Relaxed structures from a DFT study of P on Ge's site next to Si on Ge's site in Ge (Fd-3m); at the measured lattice

They can include metastable forms, forms that only their symmetry keeps from distorting, and reference structures, such as a clean host or a free molecule. Many lattices were held, and may come from another functional. Learned potentials proposed many of the starting structures, and made any amorphous part.

A supercell with the defect (62 Ge, 1 P and 1 Si atoms, charge +1), relaxed in r2SCAN:
64
Lattice="-11.3141 0.0001 0 -0.0001 11.3155 0 0 0 -11.3156" pbc="T T T"
Ge -10.64 0.674 -10.615
Ge -4.938 0.703 -10.633
Ge -7.783 3.532 -10.602
Ge -2.12 3.542 -10.61
Ge -10.611 6.377 -10.633
Ge -4.944 6.371 -10.581
Ge -7.772 9.195 -10.61
P -2.091 9.225 -10.639
Ge -6.355 2.108 -9.191
Ge -0.704 2.127 -9.207
Ge -3.542 4.935 -9.187
Ge -9.206 4.959 -9.192
Ge -6.38 7.773 -9.187
Ge -0.722 7.799 -9.214
Ge -9.187 10.612 -9.207
Ge -3.516 10.594 -9.214
Ge -7.783 0.707 -7.782
Ge -2.097 0.702 -7.792
Ge -10.607 3.532 -7.782
Ge -4.959 3.525 -7.77
Ge -7.789 6.355 -7.77
Ge -2.149 6.37 -7.785
Ge -10.612 9.218 -7.792
Ge -4.945 9.166 -7.785
Ge -9.19 2.124 -6.366
Ge -3.538 2.109 -6.373
Ge -6.37 4.945 -6.359
Ge -0.701 4.959 -6.373
Ge -9.206 7.777 -6.373
Ge -6.356 10.614 -6.373
Ge -0.701 10.614 -6.361
Ge -3.542 7.773 -6.348
Ge -2.12 9.195 -4.957
Ge -10.604 0.711 -4.949
Ge -4.948 0.707 -4.947
Ge -7.782 3.533 -4.947
Ge -2.128 3.532 -4.946
Ge -10.607 6.367 -4.947
Ge -4.959 6.355 -4.94
Ge -7.783 9.187 -4.946
Ge -6.363 2.125 -3.538
Ge -0.702 2.111 -3.525
Ge -9.19 4.952 -3.538
Ge -3.538 4.959 -3.522
Ge -6.355 7.777 -3.522
Ge -0.703 7.793 -3.542
Ge -9.204 10.613 -3.525
Ge -3.522 10.612 -3.542
Ge -7.78 0.71 -2.125
Ge -2.116 0.674 -2.089
Ge -10.604 3.534 -2.125
Ge -4.948 3.532 -2.121
Ge -7.782 6.367 -2.121
Ge -2.097 6.377 -2.117
Ge -10.64 9.2 -2.089
Ge -4.938 9.218 -2.117
Ge -9.204 2.111 -0.712
Ge -3.522 2.127 -0.71
Ge -0.701 4.947 -0.713
Ge -6.355 4.959 -0.712
Ge -9.187 7.793 -0.71
Ge -3.515 7.8 -0.692
Ge -6.368 10.615 -0.713
Si -0.735 10.581 -0.68

A supercell with the defect (62 Ge, 1 P and 1 Si atoms, charge +1), relaxed in HSE06:
64
Lattice="-11.3141 0.0001 0 -0.0001 11.3155 0 0 0 -11.3156" pbc="T T T"
Ge -10.642 0.672 -10.612
Ge -4.942 0.703 -10.631
Ge -7.782 3.532 -10.605
Ge -2.121 3.537 -10.608
Ge -10.611 6.373 -10.631
Ge -4.944 6.371 -10.584
Ge -7.777 9.194 -10.609
P -2.093 9.222 -10.637
Ge -6.356 2.113 -9.191
Ge -0.704 2.126 -9.204
Ge -3.538 4.939 -9.191
Ge -9.201 4.959 -9.191
Ge -6.376 7.777 -9.191
Ge -0.72 7.801 -9.215
Ge -9.189 10.612 -9.204
Ge -3.514 10.596 -9.215
Ge -7.782 0.709 -7.781
Ge -2.099 0.703 -7.787
Ge -10.606 3.532 -7.781
Ge -4.956 3.53 -7.774
Ge -7.784 6.359 -7.774
Ge -2.145 6.371 -7.785
Ge -10.611 9.216 -7.787
Ge -4.944 9.17 -7.785
Ge -9.19 2.125 -6.365
Ge -3.538 2.113 -6.373
Ge -6.366 4.949 -6.363
Ge -0.699 4.959 -6.373
Ge -9.201 7.777 -6.373
Ge -3.538 7.777 -6.353
Ge -6.356 10.616 -6.373
Ge -0.703 10.612 -6.359
Ge -2.121 9.194 -4.952
Ge -10.605 0.709 -4.948
Ge -4.949 0.709 -4.947
Ge -7.78 3.535 -4.949
Ge -2.125 3.532 -4.947
Ge -10.606 6.366 -4.947
Ge -4.956 6.359 -4.945
Ge -7.782 9.19 -4.947
Ge -6.364 2.125 -3.538
Ge -0.703 2.11 -3.524
Ge -9.19 4.95 -3.538
Ge -3.538 4.959 -3.527
Ge -6.356 7.777 -3.527
Ge -0.704 7.789 -3.54
Ge -9.204 10.612 -3.524
Ge -3.526 10.612 -3.54
Ge -7.781 0.709 -2.124
Ge -2.117 0.672 -2.087
Ge -10.605 3.533 -2.123
Ge -4.949 3.532 -2.123
Ge -7.783 6.366 -2.123
Ge -2.099 6.373 -2.117
Ge -10.642 9.198 -2.087
Ge -4.942 9.216 -2.117
Ge -9.205 2.11 -0.711
Ge -3.525 2.126 -0.711
Ge -0.703 4.944 -0.711
Ge -6.356 4.959 -0.714
Ge -9.189 7.79 -0.71
Ge -3.514 7.802 -0.694
Ge -6.37 10.613 -0.711
Si -0.737 10.578 -0.677

A supercell with the defect (62 Ge, 1 P and 1 Si atoms, charge +1), relaxed in PBEsol:
64
Lattice="-11.3141 0.0001 0 -0.0001 11.3155 0 0 0 -11.3156" pbc="T T T"
Ge -10.641 0.673 -10.612
Ge -4.941 0.703 -10.631
Ge -7.782 3.533 -10.603
Ge -2.121 3.54 -10.609
Ge -10.612 6.374 -10.631
Ge -4.944 6.371 -10.583
Ge -7.775 9.195 -10.609
P -2.091 9.224 -10.639
Ge -6.355 2.111 -9.191
Ge -0.704 2.127 -9.205
Ge -3.539 4.937 -9.19
Ge -9.203 4.959 -9.191
Ge -6.377 7.776 -9.19
Ge -0.72 7.8 -9.214
Ge -9.188 10.611 -9.205
Ge -3.515 10.595 -9.214
Ge -7.783 0.708 -7.781
Ge -2.099 0.702 -7.789
Ge -10.606 3.531 -7.781
Ge -4.957 3.528 -7.773
Ge -7.786 6.358 -7.773
Ge -2.146 6.37 -7.785
Ge -10.612 9.216 -7.789
Ge -4.945 9.169 -7.784
Ge -9.19 2.125 -6.365
Ge -3.538 2.112 -6.373
Ge -6.367 4.948 -6.362
Ge -0.699 4.959 -6.373
Ge -9.203 7.777 -6.373
Ge -3.54 7.775 -6.351
Ge -6.356 10.617 -6.373
Ge -0.702 10.613 -6.359
Ge -2.121 9.194 -4.954
Ge -10.605 0.709 -4.948
Ge -4.949 0.708 -4.946
Ge -7.781 3.534 -4.949
Ge -2.127 3.533 -4.947
Ge -10.606 6.366 -4.946
Ge -4.957 6.358 -4.943
Ge -7.782 9.188 -4.947
Ge -6.364 2.125 -3.538
Ge -0.703 2.111 -3.525
Ge -9.19 4.951 -3.538
Ge -3.538 4.959 -3.525
Ge -6.356 7.777 -3.525
Ge -0.704 7.79 -3.541
Ge -9.203 10.612 -3.525
Ge -3.525 10.611 -3.541
Ge -7.781 0.709 -2.124
Ge -2.118 0.673 -2.088
Ge -10.605 3.533 -2.124
Ge -4.949 3.531 -2.123
Ge -7.783 6.366 -2.123
Ge -2.099 6.374 -2.117
Ge -10.641 9.197 -2.088
Ge -4.941 9.216 -2.117
Ge -9.203 2.111 -0.71
Ge -3.524 2.127 -0.71
Ge -0.702 4.945 -0.712
Ge -6.355 4.96 -0.715
Ge -9.188 7.791 -0.71
Ge -3.514 7.801 -0.694
Ge -6.369 10.614 -0.712
Si -0.735 10.58 -0.679

A supercell with the defect (62 Ge, 1 P and 1 Si atoms, charge +1), relaxed in RPBE:
64
Lattice="-11.3141 0.0001 0 -0.0001 11.3155 0 0 0 -11.3156" pbc="T T T"
Ge -10.646 0.669 -10.616
Ge -4.94 0.702 -10.631
Ge -7.782 3.532 -10.604
Ge -2.121 3.54 -10.609
Ge -10.612 6.375 -10.631
Ge -4.943 6.372 -10.584
Ge -7.775 9.195 -10.609
P -2.088 9.227 -10.642
Ge -6.355 2.111 -9.192
Ge -0.704 2.125 -9.206
Ge -3.539 4.937 -9.19
Ge -9.204 4.959 -9.192
Ge -6.378 7.776 -9.19
Ge -0.722 7.802 -9.217
Ge -9.189 10.611 -9.206
Ge -3.513 10.593 -9.217
Ge -7.783 0.708 -7.782
Ge -2.099 0.702 -7.789
Ge -10.606 3.531 -7.782
Ge -4.957 3.529 -7.773
Ge -7.786 6.358 -7.773
Ge -2.146 6.371 -7.786
Ge -10.612 9.216 -7.789
Ge -4.944 9.169 -7.786
Ge -9.19 2.124 -6.365
Ge -3.538 2.111 -6.373
Ge -6.367 4.948 -6.362
Ge -0.7 4.959 -6.373
Ge -9.203 7.777 -6.373
Ge -3.54 7.776 -6.351
Ge -6.356 10.616 -6.373
Ge -0.702 10.613 -6.359
Ge -2.121 9.195 -4.954
Ge -10.605 0.71 -4.948
Ge -4.948 0.708 -4.946
Ge -7.78 3.534 -4.949
Ge -2.126 3.532 -4.947
Ge -10.606 6.367 -4.946
Ge -4.957 6.358 -4.943
Ge -7.782 9.189 -4.947
Ge -6.364 2.124 -3.538
Ge -0.704 2.109 -3.523
Ge -9.19 4.951 -3.538
Ge -3.538 4.959 -3.525
Ge -6.355 7.777 -3.525
Ge -0.704 7.792 -3.54
Ge -9.205 10.611 -3.524
Ge -3.524 10.612 -3.54
Ge -7.781 0.71 -2.124
Ge -2.114 0.669 -2.084
Ge -10.605 3.533 -2.124
Ge -4.948 3.531 -2.123
Ge -7.783 6.367 -2.123
Ge -2.099 6.375 -2.117
Ge -10.645 9.202 -2.084
Ge -4.94 9.216 -2.117
Ge -9.205 2.109 -0.709
Ge -3.523 2.126 -0.71
Ge -0.702 4.945 -0.712
Ge -6.355 4.96 -0.714
Ge -9.189 7.792 -0.71
Ge -3.512 7.803 -0.692
Ge -6.37 10.613 -0.712
Si -0.738 10.577 -0.676
